Calculations on Ru at the Σ13 symmetric tilt grain boundary of bcc Mo with boundary plane (431) and tilt axis [-111] (substituting on the most compressed Mo site, one solute atom per 1.01 nm²) with DFT-r2SCAN (remark: this method missed its lab check) yield an E_seg vs. substitutional solute in bulk Mo (E_seg < 0: segregation favored) of -0.90 eV.